DFT results

When Ge3 Sc5 in Fmmm is calculated with HSE, the DOS near E$_{F}$ (about ±0.4 eV) is 0.705 states/eV per atom.
We ran GGA-PBEsol on a (010) surface slab of Hf1 In2 (approx. thickness 14 Å, Al instead of the outermost In) and found that its average nearest-neighbor distance ⟨d$_{NN}$⟩ is 2.988 angstrom, its geometric thickness (center to center of the outermost atoms) is 11.39 angstrom and its distance from a substituted site to the nearest host atom in the film is 3.096 angstrom.
We ran GAM on the (0 1 0) surface plane of In1 Pt2 Sr2 in C2/c (8.9 Å thick film) and found that its work function is 3.10 eV.
We ran BEEF-vdW on the (10-11) surface of Pt2NiIn4 in R-3m (3.6 Å film) (remark: doubtful: it includes the strain energy of another functional's geometry) and found that its surface energy per unit area is 0.70 J/m2.
We ran r2SCAN+SOC on Al substituting for Zn in Hf2PdZnGe2 in Pmc21 (1 in 4) and found that its DOS near E$_{F}$ (about ±0.4 eV) is 0.484 states/eV per atom.
We ran r²SCAN on In2 Rh3 Ti1 in Cmmm and found that its DOS near E$_{F}$ (about ±0.4 eV) is 0.461 states/eV per atom.
We ran TM on a Zn-for-Mg substitution (ZnMg) in Ag1 Mg1 Sr2 in P4/mmm (substituted fraction x = 1/8) (remark: doubtful: it includes the strain energy of another functional's geometry) and found that its ΔE$_{sub}$ is 0.07 eV.
We ran HSE on Pd1 Pt3 W2 in Pmm2 (remark: doubtful: it includes the strain energy of another functional's geometry) and found that its formation energy per atom is -0.34 eV/atom.